Calculated properties

formula & space group & functional & average DOS within approximately ±0.2 eV of the Fermi level [states/eV per atom] \\
\hline
V4CN3 & Cmmm & LAK & 0.728 \\